Simulation summary

When the neutral v_F defect in lithium hafnium fluoride (Li2HfF6) (P-31m) (27-atom cell) is calculated with DD-PBE0, the calculated widest gap near the Fermi level is 7.402 eV, the calculated gap between filled and empty levels is 4.204 eV, the net spin moment of the cell is 1 μB and the largest spin moment on one atom is 0.373 μB.

When the neutral v_Te defect in Pb4S2SeTe (Pm) (32-atom cell) is calculated with HSE06, the calculated widest gap near the Fermi level is 0.288 eV and the calculated gap between filled and empty levels is 0.022 eV.

We ran vdW-DF-C09 on Pb substituting for Al in Ga3AlP4 (C2221) (1 in 8) and found that its calculated widest gap near the Fermi level is 1.007 eV and its calculated gap between filled and empty levels is 0.000 eV.

We ran LDA on the Au_Be defect in beryllium cadmium telluride (BeCd3Te4) (P-43m) (1 in 4) and found that its calculated widest gap near the Fermi level is 0.645 eV and its calculated gap between filled and empty levels is 0.000 eV.

When Ba4Mg2AsO5 (P1) (middle pair) is calculated with HSE06, the calculated widest gap near the Fermi level is 1.971 eV and the calculated gap between filled and empty levels is 1.971 eV.

We ran HSE06 on the S_Se defect in cadmium indium aluminum selenide (CdInAlSe4) (I-4) (1 in 20) and found that its calculated widest gap near the Fermi level is 2.385 eV and its calculated gap between filled and empty levels is 2.385 eV.

We ran HSE06 on SnHfSi2O7 (C2) and found that its calculated widest gap near the Fermi level is 4.135 eV and its calculated gap between filled and empty levels is 4.135 eV.

When Ga3Al3P4As2 (Cm) is calculated with revTPSS, the calculated widest gap near the Fermi level is 1.444 eV and the calculated gap between filled and empty levels is 1.444 eV.